Computed values

| compound | space group | case | method | remark | defect formation energy [eV] |
|---|---|---|---|---|---|
| hexagonal KCuSe | P63/mmc | neutral point defect Cu_Se, pure-element reservoirs, 24-atom supercell | r²SCAN | doubtful | 4.59 |
| hexagonal Zr4ZnN3 | P63/mmc | neutral point defect Zn_i, pure-element reservoirs, 48-atom supercell | GGA-PBEsol | - | -1.15 |